crystal	system	theory	remark	result
amorphous SiO2 with 4.1 Si-CH3 per nm²	C atom (in C5H2F6O2; bonded to 3 F and C; one of 2 alike) of reacted hexafluoroacetylacetone (enol) (turned into C6H5F6O2 (with CH3 from the slab, on Si)), coverage 0.69 per nm²	r²SCAN ΔSCF on r²SCAN+rVV10 geometries	not checked against measurements; one small patch, and a learned potential made the glass; other products may be lower	core-level C 1s binding-energy shift (relative to C bonded to 3 F and C in gaseous Hhfac, a mean over 2 such atoms) -1.53 eV; initial-state part of the C 1s shift (relative to C bonded to 3 F and C in gaseous Hhfac, a mean over 2 such atoms) -0.77 eV; final-state (screening) part of the C 1s shift (relative to C bonded to 3 F and C in gaseous Hhfac, a mean over 2 such atoms) -0.76 eV
amorphous In-Ga-Zn oxide (In:Ga:Zn = 3:2:1)	O atom (bonded to 2 Ga and 1 Zn at 1.81 to 2.03 Å), defect-free, quenched sample 8	r²SCAN with semicore states	such values missed their lab check; a learned potential made the glass	quadrupole coupling C_Q of ¹⁷O 5.25 MHz
transition state of the gas-phase protolysis W((CH3)3CN)2(N(CH3)2)2 + HCOOH → W((CH3)3CN)2(N(CH3)2)(HCOO) + HN(CH3)2	singlet path	ωB97X-D3(BJ)	-	W-N distance (breaking bond) 2.08 Å; W-N Mayer bond order (breaking bond) 0.72; H-O distance (breaking bond) 1.09 Å; H-O Mayer bond order (breaking bond) 0.73; W-O distance (forming bond) 2.81 Å; W-O Mayer bond order (forming bond) 0.16
the aqueous reaction H2O2 + Zr(OH)(OSiH3)3 → Zr(OH)(OOH)(OSiH3)2 + SiH3(OH)	undissociated molecules at 1 mol/L in pure water, no explicit solvent	DLPNO-CCSD(T)/CBS//B3LYP-D4 plus ωB97M-V/SMD solvation	checked against only a few measurements	Gibbs energy of reaction at 25 °C 10.7 kJ/mol